Computed values

elementary step CH3OH* + O* → CH3O* + OH* on Ru(0001) by r2SCAN+rVV10//rev-vdW-DF2 (remark: the same calculation in rev-vdW-DF2 missed its lab check) => transition-state energy relative to the separately adsorbed reactants 0.56 eV